compound; case; theory; remark; result
amorphous HfO2 slab terminated by 6.7 F per nm²; reaction F* + Hf(NMe2)4 → NMe2* + HfF(NMe2)3 (Hf(NMe2)4 = tetrakis(dimethylamido)hafnium), 1.19 nm² cell, gas at 10 Pa; transition-state theory on HSE06-D3(BJ)//r²SCAN+rVV10; "not checked against measurements; one patch of a glass that a learned potential made; the slab has a lower form"; "E_a for desorption of the gaseous product (Arrhenius, 250 °C) 2.05 eV; log10 k_des (k_des in s⁻¹) for the gaseous product at 250 °C 1.7"
a-MoO3 surface (4.1 OH nm⁻²) representing the native oxide of molybdenum; "reaction [C4H10O3P]* + Ru(tmm)(CO)3 → [C4H10O3P]Ru(tmm)(CO)2* + CO (Ru(tmm)(CO)3 = tricarbonyl(trimethylenemethane)ruthenium) at a full inhibitor layer of butylphosphonic acid (bound by BuPO3H2 + OH* → PC4H10O3* + H2O; 3.4 per nm²), less one molecule per cell,, 1.46 nm² cell, gas at 10 Pa"; transition-state theory on r²SCAN+rVV10; "not checked against measurements; its electronic state is in doubt; may be too low, as electrons probably enter the slab's coarsely sampled conduction band; one patch of a glass that a learned potential made; the reference layer relaxed to a lower form; with estimated vibrations"; "E_a for desorption of the gaseous product (Arrhenius, 250 °C) 0.13 eV; log10 of the prefactor of desorption of the gaseous product in s⁻¹ at 250 °C 14.2; log10 k_des (k_des in s⁻¹) for the gaseous product at 250 °C 12.9"
AlN(0001), with NH2 on three in four of the top Al atoms and NH3 on the rest, carrying the product of N-H* + Ru(dmpd)2 → N-Ru(dmpd)* + Hdmpd; reaction Ru(dmpd)* + H2 → RuH* + Hdmpd, 1.00 nm² cell, gas at 10 Pa; transition-state theory on r²SCAN+rVV10; "not checked against measurements; a structure isn't fully relaxed; the polar slab has an unscreened field; the precursor's own reaction is doubtful; the reference surface relaxed to a lower form"; "E_a for desorption of the gaseous product (Arrhenius, 250 °C) 2.65 eV; log10 of the prefactor of desorption of the gaseous product in s⁻¹ at 250 °C 19.4; log10 k_des (k_des in s⁻¹) for the gaseous product at 250 °C -6.2"
pristine Pt(111); "reaction C5H7O2* + H2O → Hacac + OH* at a full inhibitor layer of acetylacetone (enol) (bound by Hacac → C5H7O2* + ½ H2; 2.4 per nm²), 1.67 nm² cell, gas at 10 Pa"; transition-state theory on r²SCAN+rVV10; "this method missed its lab check on layers' densities and losses; other bonds change too"; "E_a for desorption of the gaseous product (Arrhenius, 250 °C) 0.98 eV; log10 of the prefactor of desorption of the gaseous product in s⁻¹ at 250 °C 18.3; log10 k_des (k_des in s⁻¹) for the gaseous product at 250 °C 8.9"
methylated amorphous SiO2 as a model for SiOCH, with 2.8 Si–CH3 nm⁻² and 1.4 OH nm⁻²; reaction OH* + PhPO3H2 → C6H6O3P* + H2O (PhPO3H2 = phenylphosphonic acid), 1.45 nm² cell, gas at 10 Pa; transition-state theory on rev-vdW-DF2//r²SCAN+rVV10; "not checked against measurements; one patch of a glass that a learned potential made; the slab may have a lower form"; "E_a for desorption of the gaseous product (Arrhenius, 250 °C) 0.32 eV; log10 k_des (k_des in s⁻¹) for the gaseous product at 250 °C 12.1"
Si(100)-(2×1) with Cl-Si-Si-Cl surface dimers (one Cl per dimer atom); reaction Ru(PhEt)(Et-chd) → Ru(PhEt)* + Et-chd (Ru(PhEt)(Et-chd) = (1-ethyl-1,4-cyclohexadiene)(ethylbenzene)ruthenium), 1.18 nm² cell, gas at 10 Pa; transition-state theory on r²SCAN+rVV10; not checked against measurements; "E_a for desorption of the gaseous product (Arrhenius, 250 °C) 0.41 eV; log10 of the prefactor of desorption of the gaseous product in s⁻¹ at 250 °C 16.5; log10 k_des (k_des in s⁻¹) for the gaseous product at 250 °C 12.6"
pristine Mo(110); "reaction C5H9O* + H2 → C5H10O + H* at a full inhibitor layer of pivalic acid (bound by tBuCOOH → C5H9O* + O* + ½ H2; 2.6 per nm²), 1.54 nm² cell, gas at 10 Pa"; transition-state theory on r²SCAN+rVV10; this method missed its lab check on layers' densities and losses; "E_a for desorption of the gaseous product (Arrhenius, 250 °C) 2.40 eV; log10 of the prefactor of desorption of the gaseous product in s⁻¹ at 250 °C 19.1; log10 k_des (k_des in s⁻¹) for the gaseous product at 250 °C -4.0"
amorphous Si3N4 with 4.3 NH2 and 4.3 NH per nm², carrying the product of CoCp(CO)2 → Co(C5H5)(CO)* + CO; reaction Co(C5H5)(CO)* + H2 → Co(C5H5)(CO)(H2) (which leaves the surface, with the co-reactant's H-H bond parted), 1.16 nm² cell, gas at 10 Pa; transition-state theory on HSE06-D3(BJ)//r²SCAN+rVV10; "not checked against measurements; a structure isn't fully relaxed; its edge-sharing tetrahedra may be unusually reactive; one patch of a glass that a learned potential made; the precursor's own reaction is doubtful; the slab has a lower form"; "E_a for desorption of the gaseous product (Arrhenius, 250 °C) 0.51 eV; log10 k_des (k_des in s⁻¹) for the gaseous product at 250 °C 12.0"
amorphous WO3 with 4.1 × 10¹⁴ OH/cm² (model of W native oxide); reaction O-H* + Ru(EtCp)(dmpd) → O-Ru(EtCp)* + Hdmpd (Ru(EtCp)(dmpd) = (2,4-dimethylpentadienyl)(ethylcyclopentadienyl)ruthenium), 1.46 nm² cell, gas at 10 Pa; transition-state theory on rev-vdW-DF2//r²SCAN+rVV10; "not checked against measurements; one patch of a glass that a learned potential made"; "E_a for desorption of the gaseous product (Arrhenius, 250 °C) 1.13 eV; log10 k_des (k_des in s⁻¹) for the gaseous product at 250 °C 9.4"
La2O3(0001) (hexagonal, hydroxylated, 10.0 OH/nm²); reaction O-H* + HfCl4 → O-HfCl3* + HCl, 1.20 nm² cell, gas at 10 Pa; transition-state theory on rev-vdW-DF2//r²SCAN+rVV10; "not checked against measurements; other bonds change too; the slab has a lower form; the surface has many forms, and lower ones may exist"; "E_a for desorption of the gaseous product (Arrhenius, 250 °C) 0.44 eV; log10 k_des (k_des in s⁻¹) for the gaseous product at 250 °C 11.0"
amorphous TiO2 surface with an OH density of 4.1 nm⁻² and chemisorbed O-MoO2(acac)* formed when MoO2(acac)2 reacts at O-H* and releases Hacac; reaction MoO2(acac)* + H2 → MoHO2* + Hacac, 1.46 nm² cell, gas at 10 Pa; transition-state theory on rev-vdW-DF2//r²SCAN+rVV10; "not checked against measurements; one patch of a glass that a learned potential made; the precursor's own reaction is doubtful"; "E_a for desorption of the gaseous product (Arrhenius, 250 °C) 1.05 eV; log10 k_des (k_des in s⁻¹) for the gaseous product at 250 °C 8.0"
hydroxylated rutile SnO2(110), with 4.7 terminal OH and 4.7 bridging OH per nm²; reaction O-H* + RuCp2 → O-Ru(C5H5)* + CpH (RuCp2 = bis(cyclopentadienyl)ruthenium), 1.29 nm² cell, gas at 10 Pa; transition-state theory on rev-vdW-DF2//r²SCAN+rVV10; "not checked against measurements; other bonds change too; sensitive to the slab's thickness"; "E_a for desorption of the gaseous product (Arrhenius, 250 °C) 1.12 eV; log10 k_des (k_des in s⁻¹) for the gaseous product at 250 °C 7.3"